v2-sregTM run on Hf3Ti2Ge3 [P63/mcm, No. 193], V_Ti× center, supercell of 32 atoms finished: density of states within about 0.4 eV of the Fermi level = 0.596 states/eV per atom